Calculated properties

| crystal | space group | functional | largest atomic moment [μB] | magnetisation [T] | size of the spin polarisation at Fermi level [%] |
|---|---|---|---|---|---|
| monoclinic CrVGe₂ | No. 4 | r2SCAN | 2.81 | 0.00 | 0.00 |